First-principles data

[DFT-r2SCAN] Mg4Ag2Ga3 [C2/m, No. 12]: electron occupation of the 4d subshell per silver atom = 9.8, occupied Ag 4d band center relative to the Fermi level = -5.51 eV, electron occupation of the 4s subshell per gallium atom = 1.5, occupied Ga 4s band center relative to the Fermi level = -6.28 eV, electron occupation of the 4p subshell per gallium atom = 3.0, occupied Ga 4p band center relative to the Fermi level = -3.14 eV
[DFT-r2SCAN] BaIr(PO4)2 [C2/m, No. 12]: electron occupation of the 5p subshell per barium atom = 6.0, band center ε_5p − E_VBM of occupied Ba states = -11.66 eV, electron occupation of the 5d subshell per iridium atom = 6.7, band center ε_5d − E_VBM of occupied Ir states = -3.37 eV, electron occupation of the 3p subshell per phosphorus atom = 1.1, band center ε_3p − E_VBM of occupied P states = -6.55 eV
[r2SCAN+rVV10] TlUO3Cl [P21/m]: electron occupation of the 6s subshell per thallium atom = 1.9, band center ε_6s − E_VBM of occupied Tl states = -2.69 eV, electron occupation of the 6p subshell per thallium atom = 0.5, band center ε_6p − E_VBM of occupied Tl states = -2.98 eV, electron occupation of the 6d subshell per uranium atom = 1.7, band center ε_6d − E_VBM of occupied U states = -3.68 eV
[DFT-r2SCAN] Na3Sc3ZrSe8 [R-3m, No. 166]: electron occupation of the 3d subshell per scandium atom = 1.6, electron occupation of the 4d subshell per zirconium atom = 2.6, electron occupation of the 4p subshell per selenium atom = 4.8, band center ε_4p − E_VBM of occupied Se states = -2.16 eV
[DFT-r2SCAN] MnIrS3 [R-3, No. 148]: electron occupation of the 3d subshell per manganese atom = 5.3, occupied Mn 3d band center relative to the Fermi level = -3.38 eV, electron occupation of the 5d subshell per iridium atom = 7.5, occupied Ir 5d band center relative to the Fermi level = -3.29 eV, electron occupation of the 3p subshell per sulfur atom = 4.6, occupied S 3p band center relative to the Fermi level = -4.04 eV
[DFT-r2SCAN] TaWMo [Fmm2, No. 42]: electron occupation of the 5d subshell per tantalum atom = 4.0, occupied Ta 5d band center relative to the Fermi level = -2.14 eV, electron occupation of the 5d subshell per tungsten atom = 4.9, occupied W 5d band center relative to the Fermi level = -2.60 eV, electron occupation of the 4d subshell per molybdenum atom = 5.2, occupied Mo 4d band center relative to the Fermi level = -2.49 eV
[DFT-r2SCAN] Mg11Pd4Pt9 [Cmmm, No. 65]: electron occupation of the 4d subshell per palladium atom = 9.6, occupied Pd 4d band center relative to the Fermi level = -2.83 eV, electron occupation of the 5d subshell per platinum atom = 9.4, occupied Pt 5d band center relative to the Fermi level = -3.20 eV
[DFT-r2SCAN] CrAuAl2 [P4/mmm, No. 123]: electron occupation of the 3d subshell per chromium atom = 5.2, occupied Cr 3d band center relative to the Fermi level = -2.03 eV, electron occupation of the 5d subshell per gold atom = 9.5, occupied Au 5d band center relative to the Fermi level = -6.10 eV, electron occupation of the 3p subshell per aluminum atom = 2.4, occupied Al 3p band center relative to the Fermi level = -4.32 eV
[DFT-r2SCAN] LaPtCuGa5 [Imm2, No. 44]: electron occupation of the 3d subshell per copper atom = 9.7, occupied Cu 3d band center relative to the Fermi level = -3.90 eV, electron occupation of the 4s subshell per gallium atom = 1.1, occupied Ga 4s band center relative to the Fermi level = -6.74 eV, electron occupation of the 4p subshell per gallium atom = 2.1, occupied Ga 4p band center relative to the Fermi level = -3.92 eV
[DFT-r2SCAN] Y2RhPt3Ge4 [P-4m2, No. 115]: electron occupation of the 4s subshell per germanium atom = 1.4, occupied Ge 4s band center relative to the Fermi level = -9.49 eV, electron occupation of the 4p subshell per germanium atom = 2.9, occupied Ge 4p band center relative to the Fermi level = -4.18 eV
[r2SCAN+U] CoFeAlO4 [P41, No. 76]: electron occupation of the 3d subshell per cobalt atom = 7.2, band center ε_3d − E_VBM of occupied Co states = -2.59 eV, electron occupation of the 3d subshell per iron atom = 5.6, band center ε_3d − E_VBM of occupied Fe states = -6.27 eV, electron occupation of the 3p subshell per aluminum atom = 0.7, band center ε_3p − E_VBM of occupied Al states = -4.57 eV
[DFT-r2SCAN] Tl2UZrO6 [Fm-3m, No. 225]: electron occupation of the 5f subshell per uranium atom = 2.4, band center ε_5f − E_VBM of occupied U states = -2.92 eV, electron occupation of the 4d subshell per zirconium atom = 1.7, band center ε_4d − E_VBM of occupied Zr states = -4.13 eV, electron occupation of the 2p subshell per oxygen atom = 4.7, band center ε_2p − E_VBM of occupied O states = -3.00 eV
[DFT-r2SCAN] CsAu5Ga9 [P63/mmc]: electron occupation of the 5p subshell per cesium atom = 5.9, occupied Cs 5p band center relative to the Fermi level = -9.30 eV, electron occupation of the 5d subshell per gold atom = 9.5, occupied Au 5d band center relative to the Fermi level = -5.39 eV, electron occupation of the 4s subshell per gallium atom = 1.2, occupied Ga 4s band center relative to the Fermi level = -6.32 eV
[DFT-r2SCAN] CaNiPt3B [Cmmm, No. 65]: electron occupation of the 3d subshell per nickel atom = 8.8, occupied Ni 3d band center relative to the Fermi level = -1.47 eV, electron occupation of the 5d subshell per platinum atom = 9.0, occupied Pt 5d band center relative to the Fermi level = -3.88 eV, electron occupation of the 2p subshell per boron atom = 2.6, occupied B 2p band center relative to the Fermi level = -5.37 eV
[DFT-r2SCAN] Ag2In4Sn [Cm, No. 8]: electron occupation of the 5s subshell per tin atom = 1.5, occupied Sn 5s band center relative to the Fermi level = -7.01 eV, electron occupation of the 5p subshell per tin atom = 2.5, occupied Sn 5p band center relative to the Fermi level = -3.05 eV
[DFT-r2SCAN] Mg3Ag3Zn2Ga [P-62m, No. 189]: electron occupation of the 4p subshell per gallium atom = 3.3, occupied Ga 4p band center relative to the Fermi level = -2.93 eV
[DFT-r2SCAN] Sc2ZrNiCu2Ga3 [Amm2, No. 38]: electron occupation of the 3d subshell per copper atom = 9.6, occupied Cu 3d band center relative to the Fermi level = -3.66 eV, electron occupation of the 4s subshell per gallium atom = 1.2, occupied Ga 4s band center relative to the Fermi level = -6.73 eV, electron occupation of the 4p subshell per gallium atom = 2.6, occupied Ga 4p band center relative to the Fermi level = -2.80 eV
[DFT-r2SCAN] Y2Ni3Ga [P63/mmc, No. 194]: electron occupation of the 4p subshell per gallium atom = 2.6, occupied Ga 4p band center relative to the Fermi level = -2.88 eV
[DFT-r2SCAN] V3Cr2Al [P4/mmm, No. 123]: electron occupation of the 3d subshell per vanadium atom = 3.9, occupied V 3d band center relative to the Fermi level = -1.72 eV, electron occupation of the 3d subshell per chromium atom = 5.2, occupied Cr 3d band center relative to the Fermi level = -1.75 eV, electron occupation of the 3p subshell per aluminum atom = 2.5, occupied Al 3p band center relative to the Fermi level = -3.09 eV
[DFT-r2SCAN] K3Tl3RuO8 [C2/m, No. 12]: electron occupation of the 4d subshell per ruthenium atom = 5.7, occupied Ru 4d band center relative to the Fermi level = -3.97 eV, electron occupation of the 2p subshell per oxygen atom = 4.9, occupied O 2p band center relative to the Fermi level = -3.42 eV
[r2SCAN+rVV10] Nb3SCl7 [P3m1, No. 156]: electron occupation of the 4d subshell per niobium atom = 3.9, electron occupation of the 3p subshell per sulfur atom = 4.3, band center ε_3p − E_VBM of occupied S states = -3.01 eV, electron occupation of the 3p subshell per chlorine atom = 5.3, band center ε_3p − E_VBM of occupied Cl states = -4.14 eV
[DFT-r2SCAN] Ti3AuC [Pm-3m, No. 221]: electron occupation of the 3d subshell per titanium atom = 2.8, occupied Ti 3d band center relative to the Fermi level = -2.23 eV, electron occupation of the 5d subshell per gold atom = 9.5, occupied Au 5d band center relative to the Fermi level = -5.10 eV, electron occupation of the 2p subshell per carbon atom = 3.4, occupied C 2p band center relative to the Fermi level = -3.70 eV
[DFT-r2SCAN] Cu2ZnSbS4 [I-42m, No. 121]: electron occupation of the 3d subshell per copper atom = 9.7, occupied Cu 3d band center relative to the Fermi level = -2.26 eV, electron occupation of the 3d subshell per zinc atom = 10, occupied Zn 3d band center relative to the Fermi level = -7.48 eV, electron occupation of the 5s subshell per antimony atom = 1.8, occupied Sb 5s band center relative to the Fermi level = -9.56 eV
[DFT-r2SCAN] L12 Pd3Sn [Pm-3m, No. 221]: electron occupation of the 4d subshell per palladium atom = 9.4, occupied Pd 4d band center relative to the Fermi level = -2.61 eV, electron occupation of the 5s subshell per tin atom = 1.4, occupied Sn 5s band center relative to the Fermi level = -7.37 eV, electron occupation of the 5p subshell per tin atom = 2.4, occupied Sn 5p band center relative to the Fermi level = -4.12 eV